Relaxed structures from a DFT study of B on Ga's site in GaAl7N8 (Cm)

They can include metastable forms and reference structures, such as a clean host or a free molecule. Learned potentials proposed many of the starting structures, and made any amorphous part.

A periodic cell (Al28BGa3N32, charge +1, net moment 1 μB), relaxed in HSE06 with forces of up to 0.15 eV/Å left:
64
Lattice="-5.0094 -6.2314 -5.3961 5.0094 -6.2314 5.3961 -5.0098 -6.2314 5.3975" pbc="T T T"
Al -5 -7.725 -2.735
N -4.394 -9.305 -1.866
Al -2.491 -9.34 -1.801
N -4.41 -6.23 -1.774
Al -2.507 -6.23 -1.791
Al -2.491 -3.12 -1.801
B -9.526 -12.461 0.008
N -6.859 -12.462 0.009
N -2.193 -12.462 0.006
N -6.971 -9.354 0.01
Ga -5.011 -9.312 0.004
N -1.897 -9.342 0.005
N -1.942 -6.23 0.006
Ga 0.009 -6.23 0.009
N -1.896 -3.119 0.005
N 0.582 -11.136 0.771
N 0.583 -1.325 0.772
Al -7.469 -10.931 0.896
N -4.4 -10.917 0.916
Al -2.509 -10.851 0.933
N 0.614 -7.869 0.921
Al -2.492 -7.782 0.918
Al -2.492 -4.678 0.918
N 0.613 -4.591 0.922
N -4.393 -7.734 0.982
N -6.922 -14.013 2.695
Al -5.011 -14.02 2.704
N -1.886 -14.021 2.702
Al 0.009 -10.967 2.661
N -6.922 -10.91 2.695
Al -5.011 -10.903 2.704
N -1.886 -10.902 2.702
N -1.912 -7.784 2.72
Al -0.004 -7.807 2.698
N -1.912 -4.676 2.72
Al -0.004 -4.654 2.699
Al -5.001 -7.778 2.784
N 0.615 -9.387 3.53
Al 2.487 -6.23 3.543
N -4.407 -15.569 3.602
Al -2.504 -15.572 3.6
N -4.388 -12.462 3.56
Al -2.488 -12.462 3.602
N -4.407 -9.354 3.601
Al -2.504 -9.351 3.6
Al -2.451 -6.23 3.632
N 0.588 -6.231 3.579
N -4.419 -6.23 3.874
Al -5.002 -15.64 5.378
N -1.913 -12.461 5.408
Al -0.002 -12.462 5.427
Ga -0.001 -9.38 5.4
Al -5.002 -9.283 5.377
N -1.961 -9.338 5.406
Al 0.04 -6.23 5.394
Al -2.496 -14.022 6.311
Al -2.497 -10.901 6.311
Al -2.46 -7.761 6.292
N 0.61 -7.775 6.312
Al 2.5 -7.841 6.33
N 0.616 -10.958 6.378
N -1.888 -14.016 8.111
N -1.888 -10.907 8.111
Al 0.009 -10.914 8.18

A periodic cell (Al28BGa3N32, charge +1, net moment 1 μB), relaxed in DD-RSH-CAM:
64
Lattice="-5.0094 -6.2314 -5.3961 5.0094 -6.2314 5.3961 -5.0098 -6.2314 5.3975" pbc="T T T"
Al -5 -7.727 -2.735
N -4.391 -9.304 -1.868
Al -2.491 -9.342 -1.8
N -4.411 -6.23 -1.778
Al -2.507 -6.23 -1.791
Al -2.491 -3.118 -1.8
B -9.515 -12.461 0.009
N -6.851 -12.462 0.01
N -2.195 -12.462 0.004
N -6.971 -9.354 0.01
Ga -5.01 -9.312 0.002
N -1.898 -9.344 0.01
Al -5.01 -6.23 0.03
N -1.944 -6.23 0.006
N -1.898 -3.116 0.01
N 0.587 -11.135 0.773
N 0.587 -1.325 0.773
Al -7.466 -10.93 0.897
N -4.404 -10.915 0.918
Al -2.518 -10.853 0.934
N 0.611 -7.869 0.923
Al -2.496 -7.78 0.919
Al -2.496 -4.681 0.919
N 0.611 -4.591 0.923
N -4.396 -7.733 0.982
N -6.919 -14.015 2.697
Al -5.009 -14.019 2.706
N -1.885 -14.023 2.699
Al 0.01 -10.965 2.662
N -6.919 -10.909 2.697
Al -5.009 -10.905 2.706
N -1.885 -10.9 2.698
N -1.911 -7.785 2.718
Al -0.003 -7.811 2.699
N -1.911 -4.675 2.718
Al -0.003 -4.65 2.699
Al -5 -7.776 2.784
N 0.619 -9.388 3.528
Al 2.479 -6.23 3.542
N -4.408 -15.572 3.601
Al -2.504 -15.573 3.601
N -4.386 -12.462 3.559
Al -2.489 -12.462 3.598
N -4.409 -9.351 3.602
Al -2.504 -9.35 3.601
Al -2.446 -6.23 3.632
N 0.584 -6.23 3.574
N -4.413 -6.23 3.874
Al -5.001 -15.64 5.378
Ga -5.001 -12.462 5.404
N -1.914 -12.462 5.408
Ga 0 -9.38 5.398
Al -5.001 -9.283 5.378
N -1.962 -9.338 5.406
Al 0.046 -6.23 5.395
Al -2.5 -14.025 6.31
Al -2.5 -10.898 6.31
Al -2.456 -7.761 6.293
N 0.606 -7.777 6.314
Al 2.491 -7.839 6.33
N 0.613 -10.959 6.378
N -1.888 -14.013 8.11
N -1.888 -10.91 8.11
Al 0.009 -10.916 8.18
